Computed values

[DFT-r2SCAN] ZnGa8Al3As12 [P-42m, #111]: bulk modulus B = 72 GPa
[DFT-r2SCAN] Fe5Pt4 [I4/mmm, #139]: bulk modulus B = 208 GPa
[DFT-r2SCAN] LiCaPr5C2Br10 [Cm, #8]: bulk modulus B = 29 GPa
[DFT-r2SCAN] Mn2Cu2Sn3 [Pnma]: bulk modulus B = 76 GPa
[DFT-r2SCAN] BaTaO3 [P63/mmc, #194]: bulk modulus B = 164 GPa
[DFT-r2SCAN] Na2ThOs4Si2P2 [P4/nmm, #129]: bulk modulus B = 108 GPa
[DFT-r2SCAN] magnesium zirconium trioxide [R-3, #148]: bulk modulus B = 156 GPa
[r2SCAN+U] HfTi4O10 [P-421m, #113]: bulk modulus B = 226 GPa
[DFT-r2SCAN] HfV26 [Im-3m]: bulk modulus B = 146 GPa
[r2SCAN+U] Ba2NiPtO6 [R-3m, #166]: bulk modulus B = 113 GPa
[DFT-r2SCAN] OsIr [P4/nmm, #129]: bulk modulus B = 401 GPa
[r2SCAN+rVV10] Ba2SnTe4 [Ama2, #40]: bulk modulus B = 22 GPa